{"compound": "rhombohedral Ge5Si2", "space_group": "R3m, rhombohedral", "system": "neutral Ge vacancy (VGe) (site 1 of 10), 42-atom cell, Si-rich", "method": "PET-OMat-S (machine-learned potential)", "energy of formation [eV]": 2.31}
{"compound": "tetragonal Hf2NbCN2 (100)", "space_group": "I4mm, tetragonal", "system": "9.5 Å film", "method": "HSEsol", "computed band gap Eg [eV]": 0.00}
{"compound": "rhombohedral Ti3Nb2Al2C3", "space_group": "R-3m, rhombohedral", "system": "neutral C self-interstitial (C_i), 40-atom cell, from the pure elements", "method": "PET-MAD-S 1.6 (machine-learned potential)", "energy of formation [eV]": 0.88}
{"compound": "BaCu2Al", "system": "(11-20)-cut slab, about 13 Å thick (on the ordered crystal's own axes), with Sr for the outermost Ba", "method": "WC", "remark": "doubtful", "density of states within about 0.2 eV of the Fermi energy [states/eV per atom]": 0.744}